Calculated properties

When HfTa3Nb2C6 [P3m1] is calculated with DFT-r2SCAN, the basal-plane ρe-ph at 300 K is 28.38 μΩ-cm, the phonon-limited resistivity along the c axis at 300 K is 34.17 μΩ-cm, the electron-phonon mass enhancement parameter λ is 0.853 and the electron mean free path (EMFP) at 300 K is 3.606 nm.